{"formula": "HfGeN2O", "sg": "I4mm", "xc": "PBEsol", "formation energy [eV per atom]": -1.19}
{"formula": "InGa4AsP4", "sg": "R3m", "xc": "PBEsol", "formation energy [eV per atom]": -0.33}
{"formula": "TaRuFe4", "sg": "F-43m", "xc": "MACE-MPA-0 (machine-learned potential)", "formation energy [eV per atom]": -0.11}
{"formula": "Zn4SSeTe2", "sg": "Amm2", "xc": "r2SCAN", "formation energy [eV per atom]": -0.69}
{"formula": "Ta2Nb4Mo3W3", "sg": "I4/mmm", "xc": "vdW-DF2", "remark": "doubtful: it includes the strain energy of another functional's geometry", "formation energy [eV per atom]": -0.05}
{"formula": "MoWGe2Si2", "sg": "Cmmm", "xc": "PBEsol", "formation energy [eV per atom]": -0.30}
{"formula": "TaNb3V4Al4", "sg": "Pmm2", "xc": "LDA", "remark": "doubtful: it includes the strain energy of another functional's geometry", "formation energy [eV per atom]": -0.17}
{"formula": "Zr4InB2S", "sg": "P-6m2", "xc": "SevenNet-0 (machine-learned potential)", "formation energy [eV per atom]": -0.89}
{"formula": "W2Mo2Ir3Pt", "sg": "Cmm2", "xc": "OFR2", "remark": "doubtful: it includes the strain energy of another functional's geometry", "formation energy [eV per atom]": -0.33}
{"formula": "ZrCu4Al", "sg": "F-43m", "xc": "r2SCAN", "formation energy [eV per atom]": -0.21}
{"formula": "ordered Cd0.4Zn0.6Se", "sg": "Imm2", "xc": "SOGGA", "formation energy [eV per atom]": -0.57}
{"formula": "KTlInTaSe4", "sg": "I222", "xc": "PBEsol", "formation energy [eV per atom]": -0.68}
{"formula": "H4SnNCl3", "sg": "R3", "xc": "rVV10", "remark": "doubtful: it includes the strain energy of another functional's geometry", "formation energy [eV per atom]": -0.82}
{"formula": "In2Ga3BAs6", "sg": "Pmm2", "xc": "BEEF-vdW", "remark": "doubtful: it includes the strain energy of another functional's geometry", "formation energy [eV per atom]": -0.09}
{"formula": "NaYOsH6", "sg": "F-43m", "xc": "r2SCAN+rVV10+SOC", "formation energy [eV per atom]": -0.59}
{"formula": "Ba4Sb3AsO14", "sg": "C2/m", "xc": "r2SCAN", "formation energy [eV per atom]": -2.17}